Calculated properties

- ZrTa2NiSi4 [Pm, #6]: DFT-LDA computed energy band gap 0.00 eV
- Y2SnGe [Amm2, #38], superlattice with a 3 + 3 repeat: r²SCAN+D3(BJ) computed energy band gap 0.00 eV
- UCuSn [P63/mmc, #194]: r2SCAN meta-GGA computed energy band gap 0.00 eV; vs lab value: band gap = 0 eV (CaIn2 type, a metal, no gap)
- MnPtSe2S2 [P2/m, #10], superlattice with a 4 + 4 repeat: HSE06 hybrid DFT computed energy band gap 0.00 eV
- Ga2AlBP3Sb [P3m1], 1 + 1 superlattice: HSE06 hybrid DFT computed energy band gap 0.00 eV
- TaTiSi [P4/nbm, #125], superlattice with a 2 + 2 repeat: HSE06 hybrid DFT computed energy band gap 0.00 eV
- Sc6Ru4FeCo [P4/mmm, #123], superlattice with a 1 + 1 repeat: HISS computed energy band gap 0.00 eV
- ScGaInAlN4 [P1, #1], superlattice with a 2 + 2 repeat: HSE06 hybrid DFT (remark: doubtful: the cells may differ in a second way, such as a distortion that only some of them made, so their differences needn't come from the stated change) computed energy band gap 3.21 eV
- Mg2Hg4S4TeSe [Cm]: B1WC computed energy band gap 1.12 eV
- Ni2Sn3 [P-3m1, #164]: HISS (remark: doubtful: it relaxed to a cell whose proportions differ from the given one's by over 8%) computed energy band gap 0.00 eV
- GdCu2 [Imma, #74]: GGA-PBEsol computed energy band gap 0.00 eV
- NaLiTiCrSe4 [P2/m], 1 + 1 superlattice: LAK computed energy band gap 0.00 eV